Crystal  System  Method  Remark  Net s spin on the atom (in its PAW sphere) [electrons]  Net p spin on the atom (in its PAW sphere) [electrons]  Net d spin on the atom (in its PAW sphere) [electrons]
glassy InGaZnO4  In atom (neighbours O at 2.10, 2.13, 2.17, 2.20 and 2.28 Å; nearest metal Zn at 3.08 Å; 5.01 Å from the defect) at an O vacancy (charge +1; the missing O was bonded to 2 In and 1 Ga; nearest metals In at 1.7 Å, Ga at 1.9 Å, In at 2.3 Å, Ga at 3.7 Å and Ga at 3.7 Å)  HSE06 on r2SCAN geometries  a learned potential made the glass; this form is never the stable one in HSE06  0.002  0.001  0.001